First-principles data

| Crystal | Case | Functional | Remark | Bulk-to-segregation-site energy difference for the solute, substitutional in bulk RuAl as reference (negative = exothermic segregation) [eV] |
|---|---|---|---|---|
| Co substituting for Ru at the Σ3 (112)[1-10] symmetric tilt grain boundary in RuAl with the CsCl structure | most compressed Ru substitutional site, solute coverage 1/0.87 nm⁻² | r²SCAN | not checked against measurements; the host has moments that may be an artifact | 0.14 |